Calculations on RhPdAl4 [C2/m] with r²SCAN yield a DOS(E_F) of 0.16 per eV per atom.
With r²SCAN, we obtain for Pd8Cu2Sb [C2/m] a DOS(E_F) of 0.49 per eV per atom.
With r²SCAN, we obtain for GdRh2Si2 [I4/mmm] a DOS(E_F) of 0.25 per eV per atom.
Calculations on Lu5Au2Te2 [Cmce] with r²SCAN+rVV10 yield a DOS(E_F) of 0.75 per eV per atom.
Calculations on NiCuAu4 [C2/m] with r²SCAN yield a DOS(E_F) of 0.36 per eV per atom.
Calculations on SrMg2Zn2In2 [R-3m] with r²SCAN yield a DOS(E_F) of 0.26 per eV per atom.
With r²SCAN, we obtain for Sc3Ir5B2 [P4/mbm] a DOS(E_F) of 0.14 per eV per atom.
With r²SCAN, we obtain for Ca3La2Au4 [P21/c] a DOS(E_F) of 0.71 per eV per atom.
With r²SCAN, we obtain for HoMnCu4P3 [Pnma] a DOS(E_F) of 0.047 per eV per atom.
Calculations on Pd3Sb2S2 [I2_13] with r²SCAN yield a DOS(E_F) of 0.23 per eV per atom.
With r²SCAN, we obtain for Mg4Ni2In3 [C2/m] a DOS(E_F) of 0.29 per eV per atom.
Calculations on Sr2AuGeSi2 [Fmmm] with r²SCAN yield a DOS(E_F) of 0.11 per eV per atom.
With r²SCAN, we obtain for FeCoIr [I4mm] a DOS(E_F) of 0.52 per eV per atom.
Calculations on Sc2HI3 [C2/m] with r²SCAN+rVV10 yield a DOS(E_F) of 0.21 per eV per atom.
With r²SCAN, we obtain for ScPd6Pb [P4/mmm] a DOS(E_F) of 0.29 per eV per atom.
Calculations on BiRu2O7 [I2_12_12_1] with r²SCAN yield a DOS(E_F) of 0.17 per eV per atom.
With r²SCAN, we obtain for FeNi2Ir [P4/mmm] a DOS(E_F) of 0.53 per eV per atom.
With r²SCAN, we obtain for Ba2Zn5Sn [Cmcm] a DOS(E_F) of 0.59 per eV per atom.
Calculations on Zr5NbRh4 [P4/mmm] with r²SCAN yield a DOS(E_F) of 0.78 per eV per atom.
Calculations on SrAu3Al2 [Pnma] with r²SCAN yield a DOS(E_F) of 0.39 per eV per atom.
Calculations on Fe2Co3Ni4 [C2/m] with r²SCAN yield a DOS(E_F) of 0.60 per eV per atom.
With r²SCAN, we obtain for Au8Sn2Ge [C2/m] a DOS(E_F) of 0.32 per eV per atom.
Calculations on ScZr3Pd12 [P4/mmm] with r²SCAN yield a DOS(E_F) of 0.086 per eV per atom.
Calculations on Sr3LaB24 [Cmmm] with r²SCAN yield a DOS(E_F) of 0.052 per eV per atom.
Calculations on MnRhIr2 [I-4m2] with r²SCAN yield a DOS(E_F) of 0.90 per eV per atom.
With r²SCAN, we obtain for Mg3Al5 [P6_3/mmc] a DOS(E_F) of 0.29 per eV per atom.
With r²SCAN+rVV10, we obtain for Cs2MgInSb2 [Ibam] a DOS(E_F) of 0.13 per eV per atom.
Calculations on ScMg2In [Amm2] with r²SCAN yield a DOS(E_F) of 0.42 per eV per atom.
Calculations on EuGdSe2 [R-3m] with r²SCAN+rVV10 yield a DOS(E_F) of 0.42 per eV per atom.
Calculations on La2CrPd3As4 [P-4m2] with r²SCAN yield a DOS(E_F) of 0.35 per eV per atom.
Calculations on CaIn15Sn4 [P4/mmm] with r²SCAN yield a DOS(E_F) of 0.44 per eV per atom.
Calculations on ScIr4B [P6/mmm] with r²SCAN yield a DOS(E_F) of 0.70 per eV per atom.